Computed values

r²SCAN+rVV10 run on Rb2LiCrI6 (P-3m1), (10-10) surface, 6.8 Å film finished: computed E_gap = 1.50 eV
GAM run on orthorhombic Nb2N3 (#62) finished: computed E_gap = 0.00 eV